Calculated properties

[PBEsol on r2SCAN geometries] cubic Mo3Si in Pm-3n, vacancy-mediated migration of sodium, substitutional on the Mo site, paired with a Mo vacancy, chemical potentials limited by the elemental phases or spontaneous vacancy formation, competing compounds neglected (remark: the same calculation in r2SCAN missed its lab check; diffusion in real samples may be far faster): Mo-rich activation energy for diffusion via equilibrium vacancies = 4.82 eV, Si-rich activation energy for diffusion via equilibrium vacancies = 4.33 eV
[r²SCAN] cubic NiSi2 in Fm-3m, vacancy-mediated migration of silver, substitutional on the Si site, paired with a Si vacancy, chemical potentials limited by the elemental phases or spontaneous vacancy formation, competing compounds neglected (remark: this method missed its lab check; an upper bound; diffusion in real samples may be far faster): Ni-rich activation energy for diffusion via equilibrium vacancies = 1.52 eV, Si-rich activation energy for diffusion via equilibrium vacancies = 1.69 eV